DFT results

- gaseous Ni(C13H15)2 (C13H15 has SMILES CC(C)(C)[c-]1ccc2ccccc21), from the crystal with space group P-1, 2 formula units per primitive cell: rev-vdW-DF2 net dipole moment 0.00 D, average nickel–carbon bond length 2.046 Å
- isolated system of one neutral nitrogen atom and one neutral antimony atom, lowest-energy state found, μ > 0 for Sb(δ+) polarity: scalar-relativistic r2SCAN dipole moment with the atoms 0.45 Å apart 2.48 D, dipole moment with the atoms 0.5 Å apart 2.36 D, dipole moment with the atoms 0.6 Å apart 2.27 D, dipole moment with the atoms 0.7 Å apart -1.73 D, dipole moment with the atoms 0.8 Å apart -1.77 D, dipole moment with the atoms 0.9 Å apart -1.55 D
- gaseous Ga2(C7H17N2O)2(Me)4 (C7H17N2O has SMILES CN(C)CC([O-])CN(C)C), from the crystal with space group P-1, 1 formula unit per primitive cell, hypothetical packing copied from the In analogue, an ordered model of a disordered crystal: rev-vdW-DF2 net dipole moment 0.53 D, average gallium–oxygen bond length 2.020 Å, average gallium–carbon bond length 1.973 Å
- gaseous TaCl2Br2, name: dibromodichlorotantalum: ωB97M-V without VV10//ωB97X-D3(BJ) magnitude of the dipole moment 0.14 D
- isolated system of one neutral chromium atom and one neutral rhodium atom, lowest-energy state found, μ > 0 for Rh(δ+) polarity: scalar-relativistic r2SCAN dipole moment with the atoms 1.2 Å apart -0.62 D, dipole moment with the atoms 1.3 Å apart -0.73 D, dipole moment with the atoms 1.4 Å apart -0.80 D, dipole moment with the atoms 1.5 Å apart -0.94 D, dipole moment with the atoms 1.6 Å apart -0.34 D, dipole moment with the atoms 1.8 Å apart -0.64 D
- an isolated pair of neutral Ba and W atoms, lowest electronic state found, positive if the W end is positive: scalar-relativistic r2SCAN dipole moment with the atoms 0.4 Å apart 0.48 D, dipole moment with the atoms 0.45 Å apart -0.40 D, dipole moment with the atoms 0.5 Å apart -0.83 D, dipole moment with the atoms 0.6 Å apart -1.90 D, dipole moment with the atoms 0.7 Å apart -5.81 D, dipole moment with the atoms 0.8 Å apart -6.10 D
- gaseous ZnH(CF3), name: hydrido(trifluoromethyl)zinc: ωB97M-V without VV10//ωB97X-D3(BJ) magnitude of the dipole moment 2.39 D
- isolated system of one neutral krypton atom and one neutral zirconium atom, lowest-energy state found, μ > 0 for Zr(δ+) polarity: scalar-relativistic r2SCAN dipole moment with the atoms 2.2 Å apart -2.06 D, dipole moment with the atoms 2.4 Å apart -2.10 D, dipole moment with the atoms 2.6 Å apart -1.99 D, dipole moment with the atoms 2.8 Å apart -1.77 D, dipole moment with the atoms 3 Å apart -1.48 D
- gaseous [Sr(NEtMe)2]2: PBE0-D3(BJ) magnitude of the dipole moment 9.09 D, HOMO level -4.05 eV, calculated HOMO–LUMO gap 2.76 eV, zero point energy 1137.7 kJ mol⁻¹, molar entropy under standard conditions of pressure, 298 K 773 J/(mol K), harmonic frequency of the strongest IR band 2858 cm-1
- gaseous Al(thf)Cl3, from the crystal with space group P21, hypothetical packing copied from the Ga analogue: rev-vdW-DF2 net dipole moment 7.75 D, lowest harmonic frequency ω_min 29 cm-1, average aluminum–chlorine bond length 2.122 Å, average aluminum–oxygen bond length 1.893 Å
- gaseous Nb(NH2)5, name: pentaamidoniobium: ωB97M-V without VV10//ωB97X-D3(BJ) magnitude of the dipole moment 0.21 D
- gaseous PCl2(NHMe), name: dichloro(methylamino)phosphine: ωB97M-V without VV10//ωB97X-D3(BJ) magnitude of the dipole moment 3.02 D
- gaseous MnH(CO)3, name: tricarbonylhydridomanganese: ωB97M-V without VV10//ωB97X-D3(BJ) (remark: a ground state's spin is unsure) magnitude of the dipole moment 1.77 D
- gaseous V(NEtMe)3, name: tris(ethylmethylamido)vanadium: ωB97M-V without VV10//ωB97X-D3(BJ) magnitude of the dipole moment 0.86 D
- gaseous SeF2: PBE0-D3(BJ) magnitude of the dipole moment 1.94 D, HOMO level -7.19 eV, calculated HOMO–LUMO gap 4.81 eV, zero point energy 10.0 kJ mol⁻¹, molar entropy under standard conditions of pressure, 298 K 271 J/(mol K), harmonic frequency of the strongest IR band 688 cm-1
- isolated system of one neutral manganese atom and one neutral yttrium atom, lowest-energy state found, μ > 0 for Y(δ+) polarity: scalar-relativistic r2SCAN dipole moment with the atoms 2 Å apart 1.51 D, dipole moment with the atoms 2.2 Å apart 2.30 D
- gaseous NiBr2, name: nickel dibromide: ωB97M-V without VV10//ωB97X-D3(BJ) magnitude of the dipole moment 0.00 D
- gaseous CH3CH2NHCH3: PBE0-D3(BJ) μD 0.91 D, HOMO energy -6.39 eV, calculated HOMO-LUMO gap 6.26 eV, zero-point vibration energy 317.8 kJ mol⁻¹, molar entropy in the standard state at 298 K 308 J/(mol K)
- gaseous CuCl(N2): PBE0-D3(BJ) magnitude of the dipole moment 4.95 D, HOMO level -7.77 eV, calculated HOMO–LUMO gap 5.34 eV, zero point energy 24.2 kJ mol⁻¹, molar entropy under standard conditions of pressure, 298 K 293 J/(mol K), harmonic frequency of the strongest IR band 2423 cm-1
- gaseous CH3C(O)OH: ωB97X-D3(BJ) permanent electric dipole moment (μ) 1.77 D
- an isolated pair of neutral Ag and Cs atoms, lowest electronic state found, positive if the Cs end is positive: scalar-relativistic r2SCAN dipole moment with the atoms 2.4 Å apart 7.32 D, dipole moment with the atoms 2.6 Å apart 7.73 D
- gaseous SiF(CH3)3: ωB97X-D3(BJ) permanent electric dipole moment (μ) 1.90 D
- isolated system of one neutral nitrogen atom and one neutral thallium atom, lowest-energy state found, μ > 0 for Tl(δ+) polarity: scalar-relativistic r2SCAN dipole moment with the atoms 1.8 Å apart 2.47 D, dipole moment with the atoms 2 Å apart 3.10 D
- gaseous VFCl3: PBE0-D3(BJ) magnitude of the dipole moment 0.35 D, HOMO level -8.22 eV, calculated HOMO–LUMO gap 3.45 eV, zero point energy 17.0 kJ mol⁻¹, molar entropy under standard conditions of pressure, 298 K 367 J/(mol K), harmonic frequency of the strongest IR band 781 cm-1
- gaseous TeH(OtBu): PBE0-D3(BJ) magnitude of the dipole moment 1.36 D, HOMO level -6.19 eV, calculated HOMO–LUMO gap 4.69 eV, zero point energy 346.5 kJ mol⁻¹, molar entropy under standard conditions of pressure, 298 K 386 J/(mol K), harmonic frequency of the strongest IR band 1207 cm-1
- gaseous Sr(mmp)2, mmp: 1-methoxy-2-methyl-2-propoxo: PBE0-D3(BJ) magnitude of the dipole moment 1.15 D, HOMO level -5.75 eV, calculated HOMO–LUMO gap 5.02 eV, zero point energy 828.2 kJ mol⁻¹, molar entropy under standard conditions of pressure, 298 K 609 J/(mol K), harmonic frequency of the strongest IR band 1012 cm-1
- gaseous TiCl3(NH2): PBE0-D3(BJ) magnitude of the dipole moment 2.93 D, HOMO level -8.51 eV, calculated HOMO–LUMO gap 5.37 eV, zero point energy 75.2 kJ mol⁻¹, molar entropy under standard conditions of pressure, 298 K 384 J/(mol K), harmonic frequency of the strongest IR band 493 cm-1
- isolated system of one neutral carbon atom and one neutral thallium atom, lowest-energy state found, μ > 0 for Tl(δ+) polarity: scalar-relativistic r2SCAN dipole moment with the atoms 1.8 Å apart 1.60 D, dipole moment with the atoms 2 Å apart 2.14 D
- gaseous Ti(C5H5)Cl3, from the crystal with space group P21/m, 2 formula units per primitive cell: rev-vdW-DF2 net dipole moment 4.06 D, average titanium–chlorine bond length 2.226 Å, average titanium–carbon bond length 2.370 Å
- an isolated pair of neutral Ta and Os atoms, lowest electronic state found, positive if the Os end is positive: scalar-relativistic r2SCAN dipole moment with the atoms 1 Å apart -1.63 D, dipole moment with the atoms 1.1 Å apart -1.73 D, dipole moment with the atoms 1.2 Å apart -1.38 D, dipole moment with the atoms 1.3 Å apart -1.21 D, dipole moment with the atoms 1.4 Å apart -1.02 D, dipole moment with the atoms 1.5 Å apart -0.94 D
- gaseous Rh(acnac)3, acnac: 4-methylamino-3-penten-2-onato: PBE0-D3(BJ) magnitude of the dipole moment 2.69 D, HOMO level -5.12 eV, calculated HOMO–LUMO gap 4.49 eV, zero point energy 1221.2 kJ mol⁻¹, molar entropy under standard conditions of pressure, 298 K 758 J/(mol K), harmonic frequency of the strongest IR band 1570 cm-1
- gaseous TiF2(NH2), name: amidodifluorotitanium: ωB97M-V without VV10//ωB97X-D3(BJ) magnitude of the dipole moment 2.35 D